Calculated properties

With r2SCAN+rVV10, we obtain for the ligand transfer O* + SO2Cl2 → O-SO2Cl* + Cl*, which hands Cl to a top Mo atom (originally bonded to 6 O) on adsorbate-free α-MoO$_3$(010) (1.29 nm^2 surface supercell) (remark: the slab may be too thin) a zero-point correction to the activation barrier (from the adsorbed state) of -0.03 eV, a zero-point correction to the transition-state energy (relative to the separated reactants) of -0.01 eV, a zero-point correction to the adsorption energy before reaction of 0.02 eV and a zero-point correction to the reaction energy (from the separated reactants to the product) of 0.04 eV.

Calculations on the 180° polarization domain wall on (11-20) in wurtzite-structure ZnO (IDB in the armchair configuration) with r2SCAN (remark: not checked against measurements) yield a wall energy of 192.5 mJ/m², a barrier for the whole wall to move one step of 132.5 mJ/m² and a change in polarization across the wall of 169.3 μC/cm².

With r2SCAN with semicore states, we obtain for an O atom (bonded to 1 In, 1 Ga and 2 Zn at 1.88 to 2.25 Å) in non-crystalline In–Ga–Zn oxide with [In]:[Ga]:[Zn] = 2:2:1 (sample 2, generated by quenching, no defect introduced) (remark: such values missed their lab check; a learned potential made the glass) a quadrupole coupling C_Q of ¹⁷O of -1.93 MHz.

With r2SCAN, we obtain for an O atom (bonded to 3 Ga; 2.24 Å from the defect) at an O vacancy holding two H (charge 0; as two H on metals; the missing O was bonded to 3 Ga; nearest metals Ga at 1.7 Å, Ga at 1.9 Å, Ga at 2.1 Å, Ga at 2.9 Å and Ga at 3.2 Å) in Ga$_2$O$_3$ (amorphous) (remark: such values missed their lab check; a learned potential made the glass) a quadrupole coupling C_Q of ¹⁷O of 6.59 MHz and a field-gradient asymmetry η of 0.32.